Computed values

Ba₂CN₂Cl₂ (C2/m, #12), (001) slab by r2SCAN => VBM depth below vacuum 5.71 eV
NiCo₂ (Pnma, #62) by r2SCAN => maximum local moment m_max 2.01 Bohr magnetons, magnetic polarization J 1.59 T, magnitude of the spin polarization at the Fermi level 68 %, energy of the lowest non-ferromagnetic order relative to the ferromagnetic state 162 meV per magnetic atom